## ordered Hf0.5Zr0.5O2 [#7], Al substitutional on Zr (AlZr), polar orthorhombic phase, Hf and Zr in alternate (001) planes, charge +1, spin 1, about C1 symmetry, nucleus: O with 1 Al at 1.93 Å, 2 Hf at 2.13 to 2.42 Å and 1 Zr at 2.32 Å, 2.7 Å from the atom with the most spin
DD-PBE0 on HSE06 geometries results
remark: a lower, rearranged state exists
isotropic ¹⁷O hyperfine constant A_iso: -2.06 MHz
¹⁷O anisotropic hfi parameter (A∥ − a)/2: -3.70 MHz
site spin magnetisation (Voronoi-cell integration): 0.042 electrons

## isolated neutral Se–Re diatomic system, lowest electronic state found, relative to the separate atoms
scalar-relativistic r²SCAN results
remark: not checked against measurements
energy relative to the separated atoms at R = 0.8 Å: 516.7 eV
energy relative to the separated atoms at R = 0.9 Å: 317.5 eV

## 4H-silicon carbide, Ag substitutional on Si (AgSi), on the hexagonal site of Si, net spin 2 μB at charge -1 and 1 μB at charge -2
DD-r²SCAN results
remark: the spin is unsure
configuration-coordinate difference ΔQ between the q = -1 and q = -2 equilibrium geometries: 0.75 amu^½ Å
maximum atomic displacement between charge states -1 and -2: 0.04 Å

## the gas-phase dissociative electron attachment e⁻ + PhNMe2 → Ph⁻ + NMe2, parent molecule: N,N-dimethylaniline
ωB97M-V//ωB97X-D3(BJ) results
remark: not checked against measurements
thermochemical threshold E_th(0 K): 2.88 eV

## a-InGaZnO4 model prepared by cooling at 270 K/ps, In atom (bonded to 5 O; to 6 O without the defect; 3.96 Å from the defect) at an O vacancy holding one H (charge -1; as H on metal; the missing O was bonded to 2 In and 1 Ga; nearest metals Zn at 1.7 Å, In at 2.0 Å, In at 2.5 Å, Zn at 3.0 Å and Ga at 3.5 Å)
r2SCAN results
remark: such values missed their lab check, which had only other elements; a learned potential made the glass; it may ionize in a larger cell; metals trap two of the electrons, and in HSE06 such forms are almost never as stable as charge +1
¹¹⁵In quadrupole coupling C_Q (eQV_zz/h): -110 MHz
electric-field-gradient (EFG) asymmetry η: 0.87

## the gas-phase dissociative ionization e⁻ + CH3CF2CH3 → CH3CF2 + CH3⁺ + 2 e⁻, parent molecule: 2,2-difluoropropane
CCSD(T)//ωB97X-D3(BJ) results
thermochemical threshold E_th(0 K): 13.89 eV

## silicon-I, Ta in an interstitial position (Ta_i), net spin 3 μB at charge +2 and 2 μB at charge +1
DD-r²SCAN results
remark: the spin is unsure; such values missed their lab check
FWHM at 0 K of the luminescence from electron capture by a centre of charge +2: 0.11 eV
FWHM at 0 K of the luminescence from hole capture by a centre of charge +1: 0.11 eV

## amorphous MoO3 with 4.1 × 10¹⁴ OH/cm² (model of Mo native oxide), inhibitor layer of butanethiol (bound by BuSH + OH* → C4H9S* + H2O), 1.46 nm² cell
optB88-vdW//r²SCAN+rVV10 results
remark: r2SCAN+rVV10 missed its lab check on layers' densities and losses; one patch of a glass that a learned potential made; the full layer is unfavourable at 200 °C and 100 Pa; this layer may not form
maximum coverage before sites run out or added molecules gain over 0.5 eV less than the first: 4.1 molecules per nm²

## vacancy on the Ni sublattice at the Si-terminated (011) surface of MnP-type NiSi, ideal cut, lowest-energy termination
r2SCAN results
remark: not checked against measurements
E_form^eff (T = 300 °C, vs. bulk crystal at exact stoichiometry): 0.77 eV

## a-TiO2 with an OH site density of 4.1 sites/nm², reaction O-H* + MoCp2H2 → O-MoH2(C5H5)* + CpH (MoCp2H2 = bis(cyclopentadienyl)dihydridomolybdenum), 1.46 nm² cell, gas at 10 Pa
transition-state theory on HSE06-D3(BJ)//r²SCAN+rVV10 results
remark: r2SCAN+rVV10 missed its lab check on sticking probabilities; a lower path may exist; one patch of a glass that a learned potential made; with estimated vibrations
lg(r_net / s⁻¹) per site, competing pathways excluded, T = 150 °C: -7.8
lg(r_net / s⁻¹) per site, competing pathways excluded, T = 250 °C: -3.7
lg(r_net / s⁻¹) per site, competing pathways excluded, T = 350 °C: -2.4
lg(r_net / s⁻¹) per site, competing pathways excluded, T = 450 °C: -2.2

## β-gallium(III) oxide [#12], C–C defect pair (CO–CO), charge -2, at a 3-fold site of O, Ci but nearly C2h symmetry, local vibrational mode: the 3rd highest of 3, shared by the defect's C and C
HSE06 at r²SCAN's lattice results
remark: its lab check passed, but had no case like this; may lie within the host's longitudinal optical band
harm. freq.: 833 1/cm

## monoclinic hafnia [#14], C–C defect pair (CO–CO), charge +2, on the O site with 3 Hf at 2.04 to 2.14 Å, atom: C with 1 C at 1.25 Å and 3 Hf at 2.34 to 2.76 Å, part of the defect
HSE06 ΔSCF on r²SCAN geometries results
remark: such values missed their lab check
C 1s core-level binding energy shift relative to interstitial C in charge state +4: -7.72 eV

## diamond (carbon), substitutional Mg atom (MgC), charge -2, no free-carrier scattering, 1e20 defects/cm³, 300 K, relaxation-time approximation
r²SCAN + T-matrix and Boltzmann transport results
remark: this method missed its lab check on dopants that give free carriers
phonon frequency at 50% thermal conductivity accumulation: 5.4 THz
phonon mean free path ℓ at which the normalised accumulated κ is 50%: 2000 nm

## beta-silicon nitride [#176], Fe in an interstitial position (Fe_i), net spin 3 μB at charge -1 and 2 μB at charge -2, in a metastable form at charge -2
r2SCAN results
remark: such energies were too low in their lab check
vertical transition energy for radiative electron capture, initial charge state -1: 0.11 eV
vertical photoionisation energy for electron release from charge state -2: 1.59 eV
vertical emission energy for recombination of a valence band hole with the defect in charge state -2: 3.40 eV
vertical valence-band-to-defect transition energy, initial charge -1: 4.88 eV

## bare Cu(111), inhibitor layer of 1-hexene (bound by BuCHCH2 → C6H11* + ½ H2), 1.48 nm² cell, 0.7 molecules per nm²
r²SCAN+rVV10 results
surface coverage θ from the molecules' van der Waals radii: 0.27
largest opening diameter: 8.4 Å
mean vertical distance from the surface to the molecules' topmost atoms: 4.5 Å

## aqueous cleavage of the Sn-O bond of Sn(OH)3-OGa(OH)2(H2O) (a cluster model of an oxide of In, Ga, Zn or Sn, such as IGZO or ITO) by HF, 3 further explicit waters, etchant at 1 mol/L, a path on which the metal first binds the new group
PBE0-D3(BJ)/SMD//B3LYP-D4 results
remark: this method missed its lab check; the change with temperature is unreliable; the metal has fewer neighbors than in many solids, so may react far more easily than its film; the metal may hold too few waters; ωB97M-V's barriers on metals are below measured ones; forms with a further bridge, which can be much lower, were left out
log10(k_Eyring/s⁻¹) per bond at 80 °C with 1 mol/L etchant: 5.5

## amorphous Al2O3 with 7.2 OH per nm², Mo(C6H6)2 adsorbed on a full inhibitor layer of (dimethylamino)trimethylsilane (bound by SiMe3(NMe2) + H* → SiC3H9* + C2H7N; 2.7 per nm²), 1.11 nm² cell, gas at 10 Pa
transition-state theory on HSE06-D3(BJ)//r²SCAN+rVV10 results
remark: not checked against measurements; a structure isn't fully relaxed; one patch of a glass that a learned potential made; the slab has a lower form; with estimated vibrations
log10(equilibrium coverage) of the molecularly adsorbed species at 250 °C, as a fraction of sites and with reactions neglected: -6.8

## SiH3(NMe2) adsorbed on fluorinated bixbyite In2O3(111), with 3.4 bridging F per nm², coverage 0.56 per nm², intact
rev-vdW-DF2//r²SCAN+rVV10 results
remark: not checked against measurements; at best metastable, as a reacted form is lower in r2SCAN+rVV10; a bond of the surface opens
E_ad (negative values indicate attraction to the surface): -1.04 eV

## TlS [R-3m], r2SCAN structure
r²SCAN + spin-orbit coupling + Boltzmann transport with a constant relaxation time results
remark: the same calculation in r2SCAN missed its lab check on Hall coefficients for a constant mean free path; without dispersion, so weakly bound layers or chains may lie too far apart; its Fermi surface is small, so slight doping could change this greatly; it has a gap, or nearly one, in some functional, so may be no metal; so anisotropic that a polycrystal's value can lie far from the mean
ordinary R_H (B ∥ a, B → 0, 295 K): -358 ×10⁻¹⁰ m³/C
low-field ordinary Hall coefficient R_H at 295 K for B ∥ c: -505 ×10⁻¹⁰ m³/C
ordinary Hall effect (OHE) coefficient averaged over orientations at 295 K (weak field, negative for electrons): -407 ×10⁻¹⁰ m³/C

## an isolated pair of neutral B and Si atoms, lowest electronic state found, classical scattering by the repulsive part of the potential, by centre-of-mass energy
scalar-relativistic CCSD(T) results
remark: not checked against measurements; less sure, as one determinant describes the pair poorly
momentum-transfer cross section at 100 eV: 1.73 Å²
momentum-transfer cross section at 300 eV: 0.835 Å²
momentum-transfer cross section at 1000 eV: 0.335 Å²
momentum-transfer cross section at 3000 eV: 0.114 Å²

## the gas-phase dissociative electron attachment e⁻ + Mo(CO)(CNMe) → Mo(CNMe)⁻ + CO, CNMe: methyl isocyanide
r²SCAN-D4//ωB97X-D3(BJ) results
remark: not checked against measurements; a ground state's spin is unsure
thermochemical threshold E_th(0 K): 1.09 eV

## isolated neutral Se–Ba diatomic system, lowest electronic state found, relative to the separate atoms
scalar-relativistic ωB97M-V results
remark: not checked against measurements
energy relative to the separated atoms at R = 0.3 Å: 10987.7 eV
energy relative to the separated atoms at R = 0.35 Å: 7479.8 eV
energy relative to the separated atoms at R = 0.4 Å: 5152.1 eV
energy relative to the separated atoms at R = 0.45 Å: 3639.7 eV
energy relative to the separated atoms at R = 0.5 Å: 2665.1 eV
energy relative to the separated atoms at R = 0.6 Å: 1533.1 eV

## gaseous Cr(C6H6)2
PBE0-D3(BJ) results
dipole moment μ: 0.00 D
highest occupied molecular orbital (HOMO) energy: -4.62 eV
calculated HOMO-LUMO energy gap: 4.39 eV
ZPE correction to the electronic energy: 540.4 kJ mol⁻¹
S°_298: 377 J/(mol K)
wavenumber of the strongest IR-active mode in the harmonic approximation: 478 1/cm

## gas-phase reaction WI6 → WI5 + I
a collision-limit estimate on ωB97M(2)//PBE0-D3(BJ) results
remark: not checked against measurements; at the collision or kT/h limit
upper limit of log10 k∞ (k∞ in s⁻¹) at 400 °C: 13.1

## CsCl-type PtSc, r2SCAN structure
LAK + Boltzmann transport with a constant relaxation time results
remark: the same calculation in r2SCAN missed its lab check on Hall coefficients for a constant mean free path; the lattice has imaginary phonons at 295 K in one or more functionals
ordinary R_H (295 K, B → 0): 0.108 ×10⁻¹⁰ m³/C

## the gas-phase protolysis MoOCl4 + HN(CH3)2 → MoO(N(CH3)2)Cl3 + HCl
PW6B95-D3(BJ)//ωB97X-D3(BJ) results
remark: the same calculation in ωB97M-V missed its lab check on activation energies
enthalpic barrier at 298 K from infinitely separated reactants along the singlet reaction path: 24.2 kJ mol⁻¹

## oxygen vacancy in amorphous indium–gallium–zinc oxide (In:Ga:Zn atomic ratio 1:3:6), 154-atom sample no. 6
HSE06 + transition-state theory with r²SCAN prefactors results
remark: a learned potential made the glass; not checked against measurements; corrected for the glass's own relaxation
log₁₀(D / cm² s⁻¹) in charge state +2 at 100 °C: -21.0
log₁₀(D / cm² s⁻¹) in charge state +2 at 200 °C: -17.3
log₁₀(D / cm² s⁻¹) in charge state +2 at 300 °C: -14.9
log₁₀(D / cm² s⁻¹) in charge state +2 at 400 °C: -13.2

## an antiparallel bilayer of PtS2 in AbC AcB stacking, under a vertical pressure of 2 GPa, sites lettered from the bottom, anions in capitals
rev-vdW-DF2 results
remark: not checked against measurements
valence band maximum with respect to the top-surface vacuum level: -5.827 eV
conduction band edge with respect to the vacuum level above the slab: -4.911 eV

## 6-atom Al cluster on the Ir(111) surface, lowest form found, unreacted with the surface
RPBE results
remark: the same calculation in r2SCAN+rVV10 missed its lab check; a larger cell may hold a lower, longer shape
ΔE for detaching one adatom to infinite separation on the surface: 0.49 eV

## tetragonal (P42/nmc) Hf0.5Zr0.5O2 with Ba on 3.12% of the cation sites and compensating vacancies on 1.56% of the O sites, clamped to the polar phase's (001) plane at +2% biaxial strain, in its own lowest orientation, one quasi-random Zr16Hf15BaO63 cell
r²SCAN+rVV10 results
remark: not checked against measurements; the tetragonal cell is distorted, and is tetragonal only on average
calculated band gap (counting any defect levels): 4.6 eV

## niobium monocarbide [#225], solute Ru atoms, rich limits set by the pure elements or spontaneous vacancies, ignoring other compounds
optB86b-vdW on r²SCAN geometries results
remark: the same calculation in r2SCAN missed its lab check; this route is in doubt
equilibrium activation energy for diffusion by the Nb vacancy mechanism, relative to its most stable site (Nb-rich limit): 7.73 eV
equilibrium activation energy for diffusion by the C vacancy mechanism, relative to its most stable site (Nb-rich limit): 5.09 eV
equilibrium activation energy for diffusion by the Nb vacancy mechanism, relative to its most stable site (C-rich limit): 7.61 eV
equilibrium activation energy for diffusion by the C vacancy mechanism, relative to its most stable site (C-rich limit): 5.47 eV

## TiN(111), with a full layer of NH in the places of the next N, reaction N-H* + TiCl4 → N-TiCl3* + HCl (first ligand exchange), 0.93 nm² cell
RPBE//r²SCAN+rVV10 results
remark: r2SCAN+rVV10 missed its lab check on barriers; a higher saddle may lie on the way; a lower path may exist
activation energy with respect to the adsorbed reactant: 1.78 eV
transition-state energy relative to the separated reactants: 1.51 eV
E_b,rev referenced to the adsorbed products: 0.99 eV
effective energy barrier including the desorption step (largest climb from any state to any later state): 1.78 eV